CdSr2Se2F2 [P-4m2, #115], fixed Ba2CdSe2F2 cell by DFT-LDA → computed minimum direct band gap 1.473 eV
CoHfP [P-6m2, #187] by r2SCAN meta-GGA → formation energy from the elements -1.01 eV/atom
Pb4SSe2Te [P4mm, #99] by DFT (PBEsol) → harmonic mean of the directional hole effective masses 0.176 mₑ
ZnCdSSe [Cm], +0.5% biaxial strain in the (001) plane by r2SCAN meta-GGA (remark: without LO-TO splitting) → ω_max(Γ) 296 cm⁻¹